First-principles data

dissociative electron capture by gaseous Cu(NH2)2 to form the Cu(NH2)⁻ anion and neutral NH2 / r²SCAN-D4//ωB97X-D3(BJ) (remark: not checked against measurements; the double hybrid and the other functionals disagree) / E_th (thermochemical, 0 K): 2.27 eV
CFClBr⁺ formation from gas-phase CF2ClBr (e⁻ + CF2ClBr → CFClBr⁺ + F + 2e⁻) / CCSD(T)//ωB97X-D3(BJ) / E_th (thermochemical, 0 K): 12.96 eV
gas-phase dissociative electron attachment e⁻ + c-Si5H10 → H9Si5 (SMILES [SiH]1[SiH2][SiH2][SiH2][SiH2]1) + H⁻, parent molecule: cyclopentasilane / PBE0-D3(BJ)//ωB97X-D3(BJ) (remark: not checked against measurements) / E_th (thermochemical, 0 K): 2.87 eV
gas-phase dissociative electron attachment e⁻ + Pt(PMe3) → Pt⁻ + PMe3 / CCSD(T)//ωB97X-D3(BJ) (remark: not checked against measurements; includes a large, rough spin-orbit shift) / E_th (thermochemical, 0 K): 1.22 eV